Simulation summary

formula, case, theory, remark, product ρλ of resistivity and mean free path (constant mean free path) [×10⁻¹⁶ Ω m²]
B32 NaTl, r2SCAN structure, DFT-PBEsol, the lattice has imaginary phonons at 295 K in one or more functionals, 22.6